AlKTe2 [I4/mcm] by r2SCAN+rVV10 => total magnetic moment per atom 0.00 μB/atom
Ni2O15Ta8 [C2/c] by r²SCAN => total magnetic moment per atom 0.00 μB/atom
Mg4Pd15Y [P4/mmm] by r²SCAN => E_f -0.54 eV per atom
Zn2As2O7 [C2/c] by GW (G0W0@r2SCAN) => calculated bandgap 5.16 eV
(-111) TiV5 surface [P-1] by r²SCAN => work function Φ 4.81 eV
Ga2NiSc [Cmcm] by PBEsol+DMFT at 600 K with a fixed double counting => share of the density of states projected onto magnetic ions at the poorer gap edge in dynamical mean-field theory (0 if there is no gap or a wide band sets it) 0.00 %
PtAg8 [I4/mmm] by r²SCAN => calculated bandgap 0.00 eV
AlCrNb [Amm2] by r²SCAN => E_f -0.16 eV per atom
Al3N5Sr3 [P-1] by diffusion Monte Carlo on cohesion (with LDA's fixed nodes) => E_coh (DMC) 4.871 eV per atom
(0001) ilmenite-type CuO3V surface [R-3] by r²SCAN => surface energy per unit area 0.54 J m⁻²
(20-1) AsP3Si2Zn2 surface [C2] by r²SCAN => surface energy per unit area 1.02 J m⁻²
(110) defect chalcopyrite CdIn2Te4 surface [I-4] by r2SCAN+rVV10 => surface energy per unit area 0.50 J m⁻²
wolframite-type O4ScTa by HSE06 => calculated direct gap Eg^dir 5.83 eV, calculated band gap with SOC 5.82 eV
CuHfKS3 [Cmcm] by r²SCAN => G 29 GPa, Young's modulus 72 GPa
(10-17) calcite-type BInO3 surface by r²SCAN => surface energy per unit area 1.20 J m⁻²
CaPd2Si2 [I4/mmm] by r²SCAN => density ρ 5.90 g cm⁻³, energy above the lowest-energy combination of other phases -47 meV per atom, atomisation energy per atom 4.74 eV per atom, total DOS at the Fermi energy 0.51 per eV per atom